Within LDA, an ordered Mg0.5Zn0.5O(11-20) slab (space group #156) (9.8 Å thin film) is found to have an E_vac − E_VBM of 6.0 eV.